DFT results

[DFT (PBEsol)] β-MnO2 [No. 136]: lattice parameter along the a axis = 4.376 Å, lattice parameter c = 2.832 Å, ρ_calc = 5.323 g/cm³, average distance from each atom to its closest neighbor = 1.867 Å, shortest O nearest-neighbour distance = 1.867 Å, longest center-to-vertex distance in the O coordination polyhedron = 1.878 Å [experiment: a = 4.4 Å (pyrolusite (β, rutile type), approximate, rounded value), density = 5 g/cm³ (pyrolusite (beta, rutile type), approximate value)]
[DFT (PBE)] TiV2WN4 [No. 25]: lattice parameter along the a axis = 2.818 Å, unit-cell edge length b = 5.456 Å, lattice parameter c = 4.864 Å, ρ_calc = 8.650 g/cm³, average distance from each atom to its closest neighbor = 2.108 Å, shortest W nearest-neighbour distance = 2.093 Å
[DFT (PBE)] Li3Co4O4F3 [No. 139], +1% biaxial strain in the (001) plane: lattice parameter along the a axis = 2.990 Å, lattice parameter c = 29.09 Å, ρ_calc = 4.821 g/cm³, average distance from each atom to its closest neighbor = 2.019 Å, shortest Co nearest-neighbour distance = 2.051 Å, longest center-to-vertex distance in the Co coordination polyhedron = 2.265 Å
[DFT (PBE)] IrPtGe2 [No. 26]: lattice parameter along the a axis = 3.719 Å, unit-cell edge length b = 6.268 Å, lattice parameter c = 5.600 Å, ρ_calc = 13.55 g/cm³, average distance from each atom to its closest neighbor = 2.490 Å